[HSE06 hybrid DFT] Bi₄In₂S₉ (P3̄c1), (0001) surface plane, Bi-terminated, with 3 S and In beneath, from the bulk band edges: electron affinity = 3.6 eV
[r2SCAN meta-GGA] Na₂CuV₂O₄F₆·2H₂O (P2₁/c), (211̄) surface plane, O₂F₂-terminated, with OFH beneath, from the bulk band edges: electron affinity = 5.4 eV